Calculated properties

Crystal	System	Functional	Remark	Result
the reaction CH3CHCH* → CH3CCH* + H* on Rh(100)	-	optB88-vdW//rev-vdW-DF2	not checked against measurements	energy of reaction with all species adsorbed separately -0.71 eV
decomposition of chemisorbed or physisorbed Hf(NH2)Br3 to surface-bound Hf(NH)Br3 and H on Hf/N-terminated HfN(100)	-	rev-vdW-DF2	this method puts whole depositions too far uphill	energy of reaction with all species adsorbed separately -0.25 eV
CH2CCHCC_ads → CHCCHCC_ads + H_ads on aluminum-terminated NiAl(100)	-	r2SCAN+rVV10//rev-vdW-DF2	not checked against measurements	energy of reaction with all species adsorbed separately -0.25 eV
surface reaction Ni(PF3)3(a) → Ni(PF3)2(a) + PF3(a) on NiSi(010) terminated by both Ni and Si atoms (cell with b < a < c)	-	optB88-vdW//rev-vdW-DF2	this method puts whole depositions too far uphill; the surface itself rearranges	energy of reaction with all species adsorbed separately -0.56 eV
SiClOCH3* → SiOCH3* + Cl* elementary reaction on Si-terminated ZrSi2 ((021) facet, axes c < a < b)	-	r2SCAN+rVV10//rev-vdW-DF2	not checked against measurements	energy of reaction with all species adsorbed separately -0.76 eV
surface reaction CHCHCCHCH* → CHCHCCHC* + H* over η2-CuAl(001) (Al/Cu termination, b < c < a setting)	-	r2SCAN+rVV10//rev-vdW-DF2	not checked against measurements	energy of reaction with all species adsorbed separately 1.12 eV
PtF6* dissociation to PtF5* + F* at the (111) surface of platinum	-	optB88-vdW//rev-vdW-DF2	this method puts whole depositions too far uphill	energy of reaction with all species adsorbed separately -0.25 eV
dissociation of adsorbed HCOOH into adsorbed COOH and H on Ir(211) with 1.6 preadsorbed Cp ligands per nm²	supercell area of 1.82 nm²	RPBE//rev-vdW-DF2	not checked against measurements	energy of reaction with all species adsorbed separately -1.15 eV
the reaction N2O* → NO* + N* on Ru(0001) precovered with 1.3 hfac per nm²	1.59 nm² cell, hfac: hexafluoroacetylacetonate	rev-vdW-DF2	not checked against measurements	energy of reaction with all species adsorbed separately -2.32 eV
the reaction Ti(N(CH3)2)2Cl2* + H* → Ti(N(CH3)2)Cl2* + HN(CH3)2* on Si/Ti-terminated C54-TiSi2(131) (axes a < b < c)	-	optB88-vdW//rev-vdW-DF2	this method puts whole depositions too far uphill	energy of reaction with all species adsorbed separately -1.08 eV
elementary step Al(CH3)3* ⟶ Al(CH3)2* + CH3* on Al3Ta(110) (Al termination) precovered with 8.6 CH3O/nm²	supercell area of 1.4 nm²	rev-vdW-DF2	this method puts whole depositions too far uphill; an adsorbed state may be short-lived; the surface itself rearranges; the layer rearranges into a higher form than its reference, and a lower one may exist; the layer has a lower arrangement that the search missed	energy of reaction with all species adsorbed separately 0.11 eV
Si-rich a-SiN:H with 13 at.% H (Si52N56H16 model)	reaction Si-N + HBr → Si-Br + H-N of one molecule with one Si-N bond, one Si–N bond (1.78 Å) chosen for a low-lying TS, with 3 N and 1 Si around the attacked Si and 3 Si around the leaving N, whose other bonds lie at 103° and 113° to it	r2SCAN on r2SCAN+rVV10 geometries	the same calculation in r2SCAN+rVV10 missed its lab check on reaction energies; the glass is a bond-switching model; the attacked bond doesn't fully break	reaction energy relative to the gas-phase molecule and the pristine glass (negative = exothermic) -0.32 eV